Formula	Space group	Case	Functional	Remark	Result
BaNiOSe	Cmcm, orthorhombic	-	LDA	-	density of states within about 0.2 eV of the Fermi level 0.752 states/eV per atom
Cu2NiSn	Pm	+4.5% shear strain between [001] and [010]	rSCAN	-	density of states within about 0.2 eV of the Fermi level 0.431 states/eV per atom; energy relative to the unstrained cell 4.186 meV/atom; shear stress 2.204 GPa
CaSi2	I41/amd	-	GGA-PBEsol	-	density of states within about 0.2 eV of the Fermi level 0.262 states/eV per atom; Drude plasma energy (mean over directions) 4.041 eV; Drude plasma energy (in the basal plane) 4.414 eV; Drude plasma energy (along c) 3.167 eV; resistivity times mean free path, ρλ (mean over directions) 21.62 10⁻¹⁶ Ω m²; resistivity times mean free path, ρλ (in the basal plane) 18.90 10⁻¹⁶ Ω m²
TiPtTe4	P2/m	at 4 GPa	LDA	-	density of states within about 0.2 eV of the Fermi level 0.642 states/eV per atom
Ca2TiCrO6 (calcium titanium chromium oxide)	P4/mmm, tetragonal	-	GGA-PBEsol	-	density of states within about 0.2 eV of the Fermi level 0.303 states/eV per atom; spin polarisation near the Fermi level 99.60 %; largest spin moment on one atom 1.554 μB
ordered Ta0.5Nb0.5C	Pmm2, orthorhombic	on the lattice of TaNbN2	GGA-PBE	-	density of states within about 0.2 eV of the Fermi level 0.711 states/eV per atom; mean Fermi velocity 3.975 10⁵ m/s
AuAlSn2O6 (gold aluminum tin oxide)	Pmm2, orthorhombic	at 5 GPa	GGA-PBEsol	doubtful	density of states within about 0.2 eV of the Fermi level 0.189 states/eV per atom
W4PCl	P4mm	-	GGA-PBE	-	density of states within about 0.2 eV of the Fermi level 0.683 states/eV per atom
SnReSSe3	P3m1, trigonal	-	LDA	-	density of states within about 0.2 eV of the Fermi level 0.579 states/eV per atom
ordered ZrSe0.5Te1.5	P3m1, trigonal	on the lattice of Mo2SeTe3	PBE+D3(BJ)	-	density of states within about 0.2 eV of the Fermi level 0.874 states/eV per atom; elastic constant C11 28.26 GPa; elastic constant C12 74.66 GPa; elastic constant C13 70.30 GPa; elastic constant C33 140.5 GPa; elastic constant C44 22.62 GPa
ReNb intermetallic	Pm-3m, cubic	at 4 GPa	vdW-DF-cx	-	density of states within about 0.2 eV of the Fermi level 0.288 states/eV per atom; mean Fermi velocity 8.107 10⁵ m/s
In4C2Ge	R3m, rhombohedral	-	rev-vdW-DF2	doubtful: the k-mesh, or the interpolation on it, may be too coarse	density of states within about 0.2 eV of the Fermi level 0.307 states/eV per atom